DFT results

Co2 Mg3 Y4 (space group P2/m, No. 10) by DFT-r2SCAN -> N(E) within ~0.2 eV of E_F 0.787 states/eV per atom
Zr2TaS5Te (space group Cm), +0.5% biaxial strain in the (001) plane by rVV10 -> N(E) within ~0.2 eV of E_F 0.465 states/eV per atom, strain energy E_s 0.478 meV atom⁻¹, mean biaxial stress (tension positive) 0.621 GPa
RuCo2NiGe2 (space group P3m1) by DFT-HSE06 -> N(E) within ~0.2 eV of E_F 0.233 states/eV per atom, spin polarization near the Fermi level 28.83 %, largest on-site spin moment 1.990 μ_B
Cu2 In1 Rh1 (space group Pmm2, No. 25) by r2SCAN+SOC -> N(E) within ~0.2 eV of E_F 0.427 states/eV per atom
In1 Ir1 Y1 (space group C2/m, No. 12), in the YCoIn lattice by DFT-r2SCAN -> N(E) within ~0.2 eV of E_F 0.582 states/eV per atom, modulus of rigidity (Hill average) 32.95 GPa, E_Hill 91.31 GPa, Hill-averaged Poisson ratio 0.386, longitudinal sound velocity v_l (polycrystalline) 4.071 km s⁻¹, aggregate shear-wave velocity V_S 1.757 km s⁻¹
Zr2IrNi3Si4 (space group P-4m2), +0.5% biaxial strain in the (001) plane by TPSS -> N(E) within ~0.2 eV of E_F 0.396 states/eV per atom
Sr2RuAuZn6 (space group C2/m) by DFT-r2SCAN -> N(E) within ~0.2 eV of E_F 0.340 states/eV per atom
FeB-type titanium monoboride, +3% [100] uniaxial strain by AM05 -> N(E) within ~0.2 eV of E_F 0.510 states/eV per atom